Calculated properties

compound & symmetry & system & theory & remark & result \\
\hline
full-Heusler Co₂MnAl & - & - & r2SCAN & - & modulus of rigidity 118 GPa; Young's modulus E 296 GPa \\
Pd₂HfO₆ & P-3m1 & - & r2SCAN & - & V/N 12.3 A^3/atom \\
HgSiSF₆ & P-1 & - & r2SCAN & - & V/N 13.7 A^3/atom \\
Hf₄MnAlB₄ & P-6m2 & - & r2SCAN & - & modulus of rigidity 118 GPa; Young's modulus E 279 GPa \\
Ag₂HfIrO₅ & Pm & - & r2SCAN & the magnetic order is undecided & maximum atomic magnetic moment μ_max 0.64 μB; magnetization 0.07 T; Fermi-level spin polarization magnitude 14 % \\
Li₂CdGe & F-43m & - & r²SCAN+D4 & - & modulus of rigidity 35 GPa; Young's modulus E 85 GPa \\
K3TiTe3 & Cmce & - & r²SCAN+rVV10 & - & net spin moment 0.00 Bohr magnetons per atom \\
KInTe₂ & I4/mcm & - & r²SCAN+rVV10 & - & net spin moment 0.00 Bohr magnetons per atom \\
Na6Li5Cu3SnTe9 & C2221 & - & HSEsol & - & V/N 24.8 A^3/atom \\
MgGeBi₂ & P4/nmm & - & r²SCAN+rVV10 & - & calculated band gap E_g 0.00 eV \\
FePd(11-2) & P2₁/m & - & r2SCAN & - & surface energy 1.76 J/m^2 \\
SrZrSi & P4/nmm & - & r2SCAN & the magnetic order is undecided & net spin moment 0.00 Bohr magnetons per atom \\
CuRu₂OI₆ & P2/c & - & r²SCAN+rVV10 & - & V/N 29.3 A^3/atom \\
CuNiCoFeO4 & P21/m & - & r²SCAN+U & - & maximum atomic magnetic moment μ_max 4.00 μB; magnetization 0.00 T; energy by which FM order is favored over the best competing order -77 meV per magnetic atom \\
CoRh₂O₄ & Fd-3m & double counting: following, bands: pbesol, kelvin: 600 & PBEsol+DMFT at 600 K, paramagnetic & - & calculated energy gap of the paramagnetic state from dynamical mean-field theory 2.1 eV; largest long-lived local moment along one axis in paramagnetic DMFT 2.86 μB; largest instantaneous local magnetic moment along one axis from DMFT 2.89 μB \\
NaGa2Cr2O4 & P-3m1 & - & r²SCAN+U & - & V/N 11.8 A^3/atom \\